First-principles data

Compound & Functional & Remark & Result \\
\hline
the gas-phase reaction [InCl2(SMe)]2 → 2 InCl2(SMe) & ωB97M-V//PBE0-D3(BJ) & not checked against measurements & Δ_dissH(298 K) 172.5 kJ/mol; Gibbs free energy change of the reaction at 298 K and 1 bar 111 kJ/mol; Gibbs free energy change of the reaction at 500 K and 1 bar 68 kJ/mol; Gibbs free energy change of the reaction at 700 K and 1 bar 26 kJ/mol \\
the gas-phase reaction [CuBr]2 → 2 CuBr & CCSD(T)//PBE0-D3(BJ) & not checked against measurements & Δ_dissH(298 K) 233.8 kJ/mol \\